Calculated properties

crystal & functional & remark & result \\
\hline
HfPt3 on diamond(001) & r2SCAN with HSE06 band edges & this method failed its lab check & Ec − EF at the interface 4.30 eV; EF − Ev at the interface 1.00 eV \\
CaGe/GaAs (100) Schottky contact & r2SCAN with HSE06 band edges & this method failed its lab check & Ec − EF at the interface 0.33 eV; EF − Ev at the interface 0.89 eV \\
cubic Co2MnGe (110) on top of tetragonal Si3Ge (112) [diamond structure (110)] & r2SCAN+rVV10 with HSE06 band edges & this method failed a lab check: a barrier's change between two metals on one substrate & Ec − EF at the interface 0.33 eV; EF − Ev at the interface 0.50 eV \\
hexagonal La (0001) on top of orthorhombic BeSiN2 (100) & r2SCAN+rVV10 with HSE06 band edges & this method failed a lab check: a barrier's change between two metals on one substrate & Ec − EF at the interface 3.00 eV; EF − Ev at the interface 3.50 eV \\
cubic Ni (110) on top of rhombohedral GeTe (11-20) & r2SCAN+rVV10 with HSE06 band edges & this method failed a lab check: a barrier's change between two metals on one substrate & Ec − EF at the interface 0.38 eV \\
LaTe/InP (110) Schottky contact & r2SCAN with HSE06 band edges & this method failed its lab check & Ec − EF at the interface 0.13 eV; EF − Ev at the interface 1.20 eV \\
YGe/BeTe (001) Schottky contact & r2SCAN with HSE06 band edges & this method failed its lab check & Ec − EF at the interface 1.33 eV; EF − Ev at the interface 1.08 eV \\
P4/mbm YB4(100) on F-43m CuBr(111)A & r2SCAN+rVV10 with HSE06 band edges & this method failed a lab check: a barrier's change between two metals on one substrate & Ec − EF at the interface 0.86 eV; EF − Ev at the interface 1.33 eV \\
cubic LaMg (100) on top of cubic InAs (100) & r2SCAN+rVV10 with HSE06 band edges & this method failed a lab check: a barrier's change between two metals on one substrate & Ec − EF at the interface -0.57 eV; EF − Ev at the interface 0.86 eV \\
cubic LaRh2 (100) on top of monoclinic La2Si2O7 (011) & r2SCAN+rVV10 with HSE06 band edges & this method failed a lab check: a barrier's change between two metals on one substrate & Ec − EF at the interface 2.25 eV; EF − Ev at the interface 4.69 eV \\
cubic YSe (100) on top of tetragonal BaO2 (001) & r2SCAN+rVV10 with HSE06 band edges & this method failed a lab check: a barrier's change between two metals on one substrate & Ec − EF at the interface 2.29 eV; EF − Ev at the interface 1.57 eV \\
TaN/AlSb (110) Schottky contact & r2SCAN with HSE06 band edges & this method failed a lab check: a barrier's change between two contacts on one III–V crystal; this method failed a lab check: a barrier's change between two nitrides or other such compounds on Si or Ge & Ec − EF at the interface 1.33 eV; EF − Ev at the interface 0.24 eV \\